First-principles data

PBE0-D3(BJ)//ωB97X-D3(BJ) predicts that an intermediate of the gas-phase addition OsO4 + BCl3 → OsO3(BCl2O)Cl (singlet, with both the old and the new bonds) (remark: not checked against measurements) has a relative enthalpy at 298 K (vs. separated reactants) of 26.3 kJ mol⁻¹.
rev-vdW-DF2 predicts that the band of the Ru-C stretch of C bonded to O and Ru (one mode per cell) at the reacting site after the step CoCp(CO)2 → Co(C5H5)(CO)* + CO* on pristine Ru(0001) (computational cell 1.0 nm² in area) (remark: the product may have lower forms) has a mean length of the bonds involved in the stretch of 1.882 angstrom.
B2GP-PLYP-D3(BJ)//ωB97X-D3(BJ) predicts that gaseous Sn(Me-amd)2 (name: bis(N,N'-dimethylacetamidinato)tin) (remark: not checked against measurements) has an IE_v of 7.29 eV and an IE_ad of 6.63 eV.
r2SCAN on HSE06 geometries predicts that a vacancy–C defect pair (Vac_{O}–C_{O}) in o-hafnium dioxide (space group Pca2_1, orthorhombic) (+1 charge state, spin-1/2, at O sites with 4 and 4 Hf neighbors at average distances of 2.18 and 2.18 Å respectively, near-C1 symmetry) (remark: this charge is never the stable one; the electron may be partly the host's own) has a N↑ − N↓ summed over all C atoms of 0.69 electrons, a N↑ − N↓ summed over all Hf atoms of 0.10 electrons and a N↑ − N↓ summed over all O atoms of 0.21 electrons.
r²SCAN predicts that an O atom (neighbours Ga at 1.82 Å (which has 3 O), Zn at 1.87 Å (4 O), Zn at 1.95 Å (4 O); 3.23 Å from the defect) at an O vacancy with one H 3.4 Å away (charge 0; as H on metal; the missing O was bonded to 1 Ga and 3 Zn; the metals nearest to the vacant site are Zn at 1.8 Å, Ga at 1.8 Å, Zn at 2.9 Å, Zn at 3.4 Å and Zn at 3.4 Å) in a-In–Ga–Zn–O with cation ratio In:Ga:Zn = 1:1:2 (remark: not checked against measurements; a learned potential made the glass; this form is never the stable one in HSE06) has an A_iso(¹⁷O) of -46.6 MHz, a smallest-magnitude principal value of the ¹⁷O hyperfine tensor of -28.0 MHz, a ¹⁷O HFC tensor principal value of intermediate magnitude of -28.8 MHz and a principal ¹⁷O HFCC (largest in magnitude) of -83.1 MHz.
GGA-PBEsol predicts that randomly located oxygen interstitial defects (O_i) in TiSi2 (titanium disilicide) (space group Cmcm, orthorhombic) (6.1 per 100 lattice sites, begun on the site that a later DFT search found) has a density of states at the Fermi level of 0.33 states/(eV atom).
r2SCAN ΔSCF on r2SCAN+rVV10 geometries predicts that a surface O atom (bonded to H and Zn, and to Si of the adsorbate; donating an H bond to O; 0.6 Å above the adsorbate-free surface's top heavy atom) beside intact adsorbed SiH2I2 on hydroxylated wz-ZnO(0001) (5.6 μ-OH nm⁻²) (coverage 0.92 × 10¹⁴ cm⁻²) (remark: its lab check passed, but had no case like this; the slab has an unscreened polarization field; at best metastable, as a reacted form is lower; a bond of the surface opens) has a relaxation contribution to the O 1s chemical shift with respect to the substrate peak of 1.05 eV.
rev-vdW-DF2 predicts that the formation of Co(PF3)4* and H* from CoH(PF3)4* on the Co/Si-terminated CoSi(100) slab at an initial coverage of 12.8 Si* per nm² (slab area 1.56 × 10⁻¹⁴ cm² per cell) (remark: this method missed its lab check on clean surfaces' barriers; no saddle was found on the path; the clean surface's cell may differ in width; the clean surface's value is doubtful) has a peak energy shift ΔE_peak vs. the clean surface (proposed path, gas-referenced energies) of 0.17 eV.
PBEsol ΔSCF on r2SCAN+rVV10 geometries gives a surface N atom (bonded to 3 Al, and to Al of the adsorbate; level with the adsorbate-free surface's top heavy atom) beside reacted AlMe2(OiPr) (split into C4H10AlO (on Al and N) and CH3 (on Al)) on bare AlN(10-10) (coverage 0.59 per nm²) (remark: its lab check passed, but had no case like this; other products may be lower) a N 1s core-level binding energy (CLBE, from the surface's pre-adsorption vacuum level, aligned to one measured peak) of 401.32 eV and a N 1s relative binding energy (substrate line set to zero) of -0.04 eV.
r²SCAN predicts that Ni on B's site in cubic BAs (space group F-43m) (in its lowest form at each charge) (remark: not checked against measurements) has a relaxation volume (charge state -2, electron reservoir at the VBM) of 9.8 Å³, an Ω_rel for q = -2 with E_F at the conduction-band minimum of 12.0 Å³, a linear strain dependence of the formation energy under in-plane biaxial tension on (001), defect charge -2, Fermi level pinned at the valence band edge of -132 meV/%, a rate of change of the formation energy with uniaxial-stress tensile strain along [110], q = -2, Fermi energy at the valence band edge, lowest value over orientations of -91 meV/% and a strain coefficient of the formation energy (tension positive) for uniaxial loading along [110] with free lateral relaxation, most positive over orientations, charge -2, Fermi level at E_V of -39 meV/%.
r²SCAN predicts that La diffusion via vacancies in HfN (hafnium mononitride) (space group Fm-3m, cubic) (Hf sublattice, paired with V_Hf, rich limits at the elemental references or the onset of spontaneous vacancy formation, other compounds not considered) (remark: this method missed its lab check; diffusion in real samples may be far faster) has an activation energy of diffusion with equilibrium vacancies, Hf-rich of 5.31 eV and an activation energy of diffusion with equilibrium vacancies, N-rich of 4.43 eV.
rev-vdW-DF2 gives an ordered monolayer of the alcohol C10H5F17O (R-OH → RO* + H*, R = 1H,1H,2H,2H-perfluorodecyl, H* on a surface anion) on bare hex-La2O3(0001) (packing density 2.99 molecules/nm², 2 per supercell) (remark: this kind of calculation missed its lab check; such tilts were far too large; includes a rearrangement of the surface) an avg. tail tilt vs. surface normal of 41.5 deg.
r²SCAN predicts that tin-doped GaP (F-43m) with a dopant concentration of 3.9×10²⁰ atoms/cm³ (1.56% of the gallium replaced) (periodic neutral impurities, r2SCAN lattice of the undoped host, spin-orbit coupling neglected) (remark: not checked against measurements) has a host-core-aligned shift of the valence band maximum (VBM) with doping of -0.018 eV, a valence-band-edge spectral weight after doping of 100 %, a tin character of the valence band edge of 0.3 %, a host-core-aligned shift of the conduction band minimum (CBM) with doping of -0.046 eV, a retained spectral weight at the conduction band minimum (CBM) of 97 % and a Sn character of the CBM of 4.4 %.
r2SCAN ΔSCF on HSE06 geometries predicts that an O atom (bonded to 3 Hf at 2.02 to 2.07 Å; 2.3 Å from the defect's centre; 6.0 Å into the monoclinic HfO2 from the interface) at interstitial H (charge -1; 4.5 Å into the monoclinic HfO2 from the interface) in a stack of HfO2 (monoclinic, (001) orientation) on SiO2 (amorphous) (remark: atoms' shifts narrowly missed their lab check; one small model of the interface) has an E_B(O 1s, with defect) − E_B(O 1s, same atom without defect) of -0.18 eV.
binary-encounter-Bethe (BEB) theory on G0W0 levels//ωB97X-D3(BJ) gives gaseous Ca(O2CH) (name: (formato)calcium) (remark: not checked against measurements) a Maxwellian electron-impact ionization rate coefficient at T_e = 2 eV of 2.7e-15 m³/s, a Maxwellian electron-impact ionization rate coefficient at T_e = 3 eV of 9.4e-15 m³/s, a Maxwellian electron-impact ionization rate coefficient at T_e = 5 eV of 3.1e-14 m³/s and a Maxwellian electron-impact ionization rate coefficient at T_e = 10 eV of 9.5e-14 m³/s.
ωB97X-D3(BJ) gives the product complex of the gas-phase protolysis Cu(P(CH3)3)Cp + HCl → Cu(P(CH3)3)Cl + CpH (calculated as a singlet) an entropy change from the isolated reactants at 298 K and 1 bar of -138.2 J/(mol K) and a Hirshfeld fragment charge (first reactant) of 0.42 e.